Computed values

With HSE06 hybrid DFT, we obtain for calcium hexafluorozirconate (space group Cmcm) a formation energy per atom of -3.99 eV atom⁻¹. With r2SCAN meta-GGA, we obtain for NaHgTlBi (space group Pmmm) a formation energy per atom of -0.15 eV atom⁻¹. With r2SCAN meta-GGA, we obtain for Al1 Ir3 Zr2 (space group R-3m) a net spin moment of 0.00 Bohr magnetons per atom. Calculations on Rb2(OH)2·H2O (space group Imm2) with HSE06 hybrid DFT yield a calculated E_gap of 5.63 eV. Calculations on Cr5 K1 Se4 Te4 (space group C2/m) with r2SCAN meta-GGA yield a calculated smallest direct band-gap energy Eg,dir of 0.78 eV. Calculations on Cr3 I6 La4 O6 (space group Pm) with r2SCAN+U (remark: the magnetic order is undecided) yield a maximum local magnetic moment of 3.72 μB, a magnetization of 0.10 T and an energetic preference for ferromagnetism over the lowest-lying alternative ordering of -53.4 meV per magnetic atom. Calculations on Br1 I4 Ta1 (space group I4) with r2SCAN+D4 yield a net spin moment of 0.00 Bohr magnetons per atom. With HSE06 hybrid DFT, we obtain for AcBO3 (space group Pnma) a calculated E_gap of 6.65 eV. Calculations on B3 Be1 F1 O5 (space group P21) with r2SCAN meta-GGA yield an atomic volume of 8.0 Å³ per atom. With HSE06 hybrid DFT, we obtain for lead hydroxychloride (space group Pnma) a calculated smallest direct band-gap energy Eg,dir of 4.50 eV. With r2SCAN+U, we obtain for Co1 Cu1 F7 Rb1 (space group P21) an atomic volume of 13.6 Å³ per atom. Calculations on Bi1 Cl1 Mg1 O2 (space group P4mm) with a learned potential, on a structure that the potential relaxed and DFT didn't yield a volume of the MLFF-optimized structure without DFT optimization of 17.61 Å³ per atom, a ΔEf with both energy and relaxation from an ML potential instead of DFT of -1.986 eV atom⁻¹ and a machine-learned force field energy above the hull of competing phases (MLFF-optimised geometry, not optimised by DFT) of 44 meV per atom.